We ran DFT (r2SCAN) on TaW2Mo (C2/m, #12) (C2/m ordering, 67% unlike pairs) (remark: doubtful) and found that its N(E) within ~0.4 eV of EF is 0.408 states/eV per atom.